Compound & Symmetry & Functional & DOS at the Fermi level [per eV per atom] \\
\hline
CaRhGeSi2 & I4mm & DFT (r2SCAN) & 0.37 \\
Ba₄LuPt₃O₁₂ & No. 12 & DFT (r2SCAN) & 0.40 \\
Y₃Ni₄Si₄ & No. 71 & DFT (r2SCAN) & 0.61 \\
La₂Rh₃ & No. 43 & DFT (r2SCAN) & 0.97 \\
MgIn & No. 8 & DFT (r2SCAN) & 0.40 \\
Hf₂CrB₆ & No. 191 & DFT (r2SCAN) & 0.13 \\
NiRu3P8 & P2/m & DFT (r2SCAN) & 0.31 \\
CoIr & No. 166 & DFT (r2SCAN) & 1.07 \\
Ba₂Rh₃IrO₁₂ & No. 160 & DFT (r2SCAN) & 0.43 \\
LiZn3F8 & Cm & DFT (r2SCAN) & 0.26 \\
Mo₃Mn₃C & No. 227 & DFT (r2SCAN) & 0.52 \\
AcPd₄H₆ & No. 1 & DFT (r2SCAN) & 0.12 \\
LaPt₂Sb₂ & No. 11 & DFT (r2SCAN) & 0.35 \\
Y₂FeZn & No. 123 & DFT (r2SCAN) & 0.98 \\
Sr₂Pd₃ZnSb₄ & No. 115 & DFT (r2SCAN) & 0.32 \\
Ni₅AuSe₈ & No. 216 & DFT (r2SCAN) & 0.54 \\
Pd₂CuAs & No. 225 & DFT (r2SCAN) & 0.38 \\
YZrAu₄ & No. 123 & DFT (r2SCAN) & 0.33 \\
La₆FeBi₂ & No. 189 & r2SCAN+rVV10 & 1.29 \\
HfMn2Ga4 & I4/mmm & DFT (r2SCAN) & 0.37 \\
Pa₂O₄F & No. 166 & DFT (r2SCAN) & 0.39 \\
Ca2CoPdN & P4/mmm & DFT (r2SCAN) & 0.083 \\
NbPd₂Pt₂ & No. 12 & DFT (r2SCAN) & 0.71 \\
BaIn₃Ge & No. 107 & DFT (r2SCAN) & 0.23 \\
Sc₃NiPt₂ & No. 123 & DFT (r2SCAN) & 0.58 \\
RuBiAsO & No. 129 & DFT (r2SCAN) & 0.31 \\
Y6In2C & Fm-3m & DFT (r2SCAN) & 0.55 \\
Y₅PS₄ & No. 87 & DFT (r2SCAN) & 0.43 \\
LaCoSb₂ & No. 129 & DFT (r2SCAN) & 0.42 \\
SrSn2P2 & P-3m1 & r2SCAN+rVV10 & 0.016 \\
La2YAl & P4mm & DFT (r2SCAN) & 0.72 \\
MgAg3Zn2 & P4/mmm & DFT (r2SCAN) & 0.25 \\